{"compound": "Y2ScInN4", "space_group": "Pmm2", "method": "revTPSS", "average volume per atom [A^3/atom]": 13}